Calculated properties

At the MEAM (force field) level, Co6FeMn (P4/mmm, No. 123) shows an elastic constant C44 of 103.1 GPa, a Poisson's ratio (Hill average) of 0.329, a longitudinal speed of sound in a polycrystal of 5.950 km/s, a transverse speed of sound in a polycrystal of 3.006 km/s and an elastic Debye temperature of 447.9 K. According to PBE+U, Rb3K3NiO4 (P63mc) has a formation energy of -1.22 eV/atom. At the DFT-PBEsol level, Nb5TaAs3P3 (Cm, No. 8) shows a calculated band gap of 0.00 eV. At the MACE-MPA-0 (machine-learned potential) level, diplatinum silicide (I4/mmm, No. 139) ((110) biaxial strain, ε = +1.2%) (remark: doubtful) shows a lowest optical phonon at the zone centre (negative if imaginary) of 140.6 cm⁻¹. At the DFT-r2SCAN level, YPt2AlP (P4/nmm) shows a density of states within about 0.2 eV of the Fermi level of 0.567 states/eV per atom. At the DFT-r2SCAN level, Cd4Cu4AsP3 (P-43m, No. 215) shows a formation energy of 0.04 eV/atom. At the DFT-PBE level, wurtzite cadmium telluride shows a mean electron effective mass of 0.06 m_e. Experiment gives CdTe (cubic, F-43m) an electron mass of 0.096 m_e. According to DFT-PBE, Sc2CdO4 (Fd-3m, No. 227) has a bulk modulus of 140 GPa. At the DFT-PBEsol level, Sn2PbCaO6 (P4/mmm, No. 123) (external pressure of 20 GPa) shows a change in volume of -9.311 %. According to DFT-PBEsol, Nb2CaBaO6 (P4/mmm, No. 123) ((001) biaxial strain, ε = -1.5%) (remark: doubtful) has a density of states within about 0.2 eV of the Fermi level of 0.242 states/eV per atom. According to DFT-r2SCAN, Ti6CN5 (P2/m, No. 10) (-3% [010] uniaxial strain) has a volume of 9.5 Å³/atom. At the DFT-PBE level, Al2GaBAs4 (Cm, No. 8) shows a volume of 21.6 Å³/atom.